| Formula | Space group | Functional | Enthalpy of mixing ΔH$_{mix}$ from the Imm2 end members GaIn$_2$N$_3$ and GaSc$_2$N$_3$ [meV atom⁻¹] |
|---|---|---|---|
| monoclinic GaScInN$_3$ | Cc, #9 | r²SCAN | -4.662 |